Calculated properties

crystal, symmetry, system, method, remark, theoretical band gap [eV]
(10-10) RbNiBr3 surface, P6_3/mmc, 12.5 Å film, WC, not the ground state, 0.83
SrIn5, Cmmm, "(100) surface, 9.4 Å film", HSE06, -, 0.00
(11-20) InAu2SbBi2 surface, R3m, 7.1 Å film, PBEsol, -, 0.00
Sc2SiTe, R-3m, "(10-10) surface, 4.5 Å film", HSE06, -, 0.00